Simulation summary

Compound  System  Method  Remark  Result
polar o-phase (Pca21) ZrO₂ (001) film with 6 layers of metal ions and vacuum on both sides  polar axis c, 1×2 cell, with 2 × (OH⁻ added on the positive face and H⁺ added on the negative face), doped with 1 Ge for Zr per 53 Å² cell, dopants in the middle layers  r2SCAN+rVV10  not checked against measurements  dopant solution energy (source: rutile GeO₂, sink: monoclinic ZrO₂) 0.792 eV per Ge
m-Hf₀.₅Zr₀.₅O₂ (1̄11) slab in vacuum (P21/c, 6 cation layers)  Hf and Zr in alternate planes, bare, doped with 1 Ge for Hf per 44 Å² cell, dopants in the middle layers  one-shot HSE06 on r2SCAN+rVV10 orbitals and geometries  not checked against measurements  dopant solution energy (source: rutile GeO₂, sink: monoclinic HfO₂) 1.132 eV per Ge